NbGe in P6_3/mmc, fixed HfGe cell by r2SCAN meta-GGA -> product of resistivity and electron mean free path in the ab plane 9.662 10⁻¹⁶ Ω m², product of resistivity and electron mean free path along the c direction 6.233 10⁻¹⁶ Ω m²
GaInAsSb in P4mm, +0.75% equibiaxial strain in (001) by r2SCAN meta-GGA -> product of resistivity and electron mean free path in the ab plane 12.14 10⁻¹⁶ Ω m², product of resistivity and electron mean free path along the c direction 65.48 10⁻¹⁶ Ω m², strain energy per atom 0.887 meV/atom, half-trace of the in-plane stress tensor (compression negative) 0.759 GPa